First-principles data

a 2-atom W cluster on TiN(111), with a full layer of O in the places of the next N (lowest heaped or upright form) was studied in r2SCAN+rVV10 (remark: an idealized termination), where its shortest W-W distance within the cluster equals 2.26 Å, its shortest distance to a surface O atom equals 1.99 Å, its net Bader charge on the cluster equals 1.42 e, its net Hirshfeld spin moment on the cluster equals 2.8 μB and its adhesion energy against the free cluster frozen in this shape (positive if bound) equals 3.60 eV.
The reaction 1/2 N2(g) → N(surface) on Ni(100) surface carrying 1.0 adsorbed nitrogen atoms per nm², with no termination before adsorption (A = 0.96 nm² per surface cell) was studied in r2SCAN+rVV10 (remark: this method missed its lab check; its electronic state is in doubt), where its mean reaction energy (from zero up to this coverage) equals -1.19 eV.
wurtzite GaN with 8.33% Be and 8.33% Ge on the cation sublattice (relaxed lattice parameters and positions (zero stress), one Ga40Be4Ge4N48 SQS, no configurational averaging) was studied in r2SCAN+rVV10, where its volume per cation site equals 21.95 Å³, its c/a ratio equals 1.629 and its mean internal parameter u equals 0.3771.
Within r2SCAN+rVV10, an individual Kr atom on a suspended, defect-free hexagonal bilayer SiO2 membrane (in its well within the opening) is found to have a distance from the sheet's mid-plane of 0.00 Å, a Bader charge of Kr of 0.01 e, a shortest distance from the guest Kr to the sheet's O of 3.12 Å, a shortest distance from the guest Kr to the sheet's Si of 3.45 Å, a widening of the opening (mean in-plane move of the nearest atoms away from the guest) of 0.03 Å and a largest displacement of an atom of the sheet of 0.08 Å.